Computed values

Q: What does Boltzmann equation in r2SCAN give for LiGaRh4O8 (F-43m, no. 216)?
A: The share of the lattice thermal conductivity that is tunnelling between modes at 300 K by the Boltzmann equation in r2SCAN is 0.0 %, the mean lattice thermal conductivity in r2SCAN at 300 K is 56.2 W/(m K), the ratio of the best direction's lattice thermal conductivity to the worst's at 300 K by the Boltzmann equation in r2SCAN is 1.00, the lattice thermal conductivity in its worst direction at 300 K by the Boltzmann equation in r2SCAN is 56.17 W/(m K) and the mean width of the phonons, as a share of their frequency, at 300 K by the Boltzmann equation in r2SCAN is 0.6 %.

Task: estimate the r²SCAN result for Zr4Al3 (P6/mmm, no. 191).
Answer: volume 20 Å³/atom

Q: What does r2SCAN, from the Fermi surface give for FePdH2 (P-4m2, no. 115)?
A: The mean plasma frequency is 2.82 eV.

In experiments on Ca(N3)2 (Fddd), the formation enthalpy is 14 kJ/mol, or 0.0207 eV/atom (orthorhombic).
Q: What does r²SCAN give for Ca(N3)2 (Fddd, no. 70)?
A: The formation energy is -0.2 eV/atom.

Q: What does r²SCAN give for Li6Cu8Al15 (P-3m1, no. 164)?
A: The density is 4.03 g/cm³, the energy above competing phases is 43 meV/atom, the cohesive energy is 3.46 eV/atom and the states at Fermi level is 0.21 per eV per atom.

Task: estimate the a calculation of effective masses (r2SCAN on HSE06+D3's structure, without spin-orbit coupling) result for CdHSBr (P63mc, no. 186).
Answer: hole mass in the lightest direction 1.03 mₑ, hole mass in the heaviest direction 1.90 mₑ, holes' distance to the next band at their edge 0.31 eV, electrons' least distance to the next band, among the states near their edge 1.12 eV and holes' least distance to the next band, among the states near their edge 0.00 eV

Task: estimate the anisotropic Eliashberg theory in PBEsol result for AuPb (P63/mmc, no. 194).
Answer: superconducting temperature by anisotropic Eliashberg theory 0.4 K

Q: What does r2SCAN+rVV10 give for LiInI (Cmcm, no. 63)?
A: The least plasma energy over polarisations is 0.06 eV, the share of sunlight that a flat surface absorbs is 40 %, the plasmonic quality −ε1/ε2 at 633 nm is 0.00, the reflectance at 633 nm is 46 %, the contrast of the reflectance between polarisations at 633 nm is 28 points and the transmittance of daylight through a film 10 nm thick is 65 %.